crystal	space group	theory	remark	heat of formation [eV atom⁻¹]
Gd12Co6Sn	Im-3, no. 204	PBE+U	-	-0.22
InGa5N6	P3m1, no. 156	PET-MAD-S 1.6 (machine-learned potential)	-	-0.54
PbGe9	R3m, no. 160	SevenNet-0 (machine-learned potential)	-	0.07
ordered Mg0.5Zn0.5O	Pmn2_1, no. 31	PBEsol	-	-2.10
BiSbTe3	R3m, no. 160	MACE-MPA-0+D3(BJ) (machine-learned potential)	-	-0.20
Cs2CuAlI6	Fm-3m, no. 225	PBE	-	-0.95
YInGaN3	Imm2, no. 44	PET-OMAD-S (machine-learned potential)	-	-0.56
GaBAsSb	R3m, no. 160	LDA	-	0.07
NaICl2	R-3m, no. 166	PBE	-	-1.03
ordered CrP0.5As0.5	P-6m2, no. 187	LDA	doubtful: it includes the strain energy of another functional's geometry	-0.25
ordered Mg0.4Zn0.6O	Cm, no. 8	SCAN	doubtful: it includes the strain energy of another functional's geometry	-2.17
Nb2TiMoS8	Cm	PBEsol	-	-0.87
VFeBC	Pnma, no. 62	PBE	-	-0.24
CoGaF5	Cmcm	PBE+U	-	-2.64
ScIn3O6	Cm	LAK	doubtful: it includes the strain energy of another functional's geometry	-2.40
ordered Ga0.2Sc0.8N	I4/m, no. 87	PET-MAD-S 1.6 (machine-learned potential)	-	-1.79